Computed values

orthorhombic InGaAsSb [Pmn21], Pb replacing Ga, on 1 of 8 sublattice sites / r2SCAN / calculated gap between filled and empty levels: 0.000 eV
trigonal strontium yttrium platinum phosphide (SrYPt2P2) [P-3m1], (11-20)-oriented surface, 8.2 Å thick layer / r2SCAN+SOC / work function: 3.9 eV
monoclinic InSbS2 [Cm] / vdW-DF2 / volume: 29 Å³ per atom
monoclinic hafnium zirconium tin sulfide (HfZrSn2S8) [P2/m], neutral Sn vacancy (site 2 of 2), 24-atom supercell / r2SCAN0 / calculated widest gap near the Fermi level: 1.631 eV / calculated gap between filled and empty levels: 1.631 eV / net spin moment of the cell: 0.000 μB / largest spin moment on one atom: 0.000 μB
tetragonal YRhNiB2C [I-4m2] / TM / density of states within about 0.2 eV of the Fermi level: 0.206 states/eV per atom
γ-dipotassium carbonate, neutral K vacancy (12-fold site), supercell size: 24 atoms, reference: pure elements / vdW-DF-cx (remark: doubtful: it includes the strain energy of another functional's geometry) / formation energy: 3.8 eV
orthorhombic intermetallic BaSr8MgLa2 [Imm2] / r2SCAN / mean distance from Mg to its 12 nearest neighbours: 4.021 Å
orthorhombic intermetallic Y2Pt [Pnma], Ni replacing Pt, on 1 of 8 sublattice sites / r2SCAN / density of states within about 0.4 eV of the Fermi level: 0.900 states/eV per atom
hexagonal intermetallic Hf2RuAl3 [P63/mmc] / PBEsol / lowest optical phonon at the zone centre (negative if imaginary): 73.63 cm⁻¹
Mg2Y2Cu [Ibam] / r2SCAN-L (remark: doubtful: it includes the strain energy of another functional's geometry) / formation energy: -0.1 eV per atom
tetragonal intermetallic Pt3Ni4Al7 [P4/mmm], Ga replacing Al (site 4 of 4), dopant: Ga, 7.14% / r2SCAN / lattice constant a: 2.957 Å / lattice constant c: 20.66 Å / mean distance from the doped site to its 14 nearest neighbours: 2.676 Å / change in volume per atom: 0.152 %
monoclinic Ta2W2SSe7 [Pm] / HSE12s / density of states within about 0.4 eV of the Fermi level: 0.361 states/eV per atom